First-principles data

CuIn5Se8 (F-43m) by r²SCAN (remark: without LO-TO splitting) => maximum zone-center phonon frequency (no LO-TO splitting) 216 cm⁻¹
Cd3TeO6 (P21/c), +2% biaxial strain in the (001) plane, other dimensions held by PBEsol (remark: doubtful) => total energy per atom referenced to zero strain 9.210 meV atom⁻¹
3R-AgAlO2 by PBE => elastic tensor component C33 446.5 GPa, elastic tensor component C44 17.99 GPa, Poisson's ratio νH in the Hill approximation 0.328
tetragonal PbBiSbTe4 (#119) by vdW-DF-C09 => mean atomic volume 35 Å^3/atom